Computed values

[DFT-HSE06] Cd5S2Se3 (No. 5), neutral sulfur-on-selenium antisite (site 2 of 2), pure-element reservoirs, 40-atom supercell: defect formation energy = 0.0 eV
[DFT-r2SCAN] V6Ni3Pt (Amm2): energy of formation = -0.2 eV per atom
[MS0] Cs2Al2P2O9 (No. 2), neutral aluminum vacancy, pure-element reservoirs, 45-atom supercell (remark: doubtful: it includes the strain energy of another functional's geometry): defect formation energy = 12.4 eV
[DFT-r2SCAN] SrLa2Ni9 (No. 166), neutral strontium-on-lanthanum antisite, 36 atoms per supercell: density of states within about 0.4 eV of the Fermi level = 0.770 states/eV per atom, spin polarisation near the Fermi level = -38.74 %, largest spin moment on one atom = 0.463 μB
[DFT-PBEsol] Fe4Al3Ge (No. 123), substitutional gallium impurity at the aluminum site (site 2 of 2), sublattice concentration 1/12 (remark: doubtful): net spin moment of the cell = 7.009 μB
[WC] Sn2AsTe(11-20) slab (No. 166), 8.4 Å thick film (remark: doubtful: it includes the strain energy of another functional's geometry): surface energy = 0.4 J/m²
[DFT-PBEsol] SrYPt2P2 (No. 164): volume = 20 Å³ per atom
[DFT-PBEsol] CoNiAl6 (R3m), (11-20) surface, 5.5 Å film: work function = 4.3 eV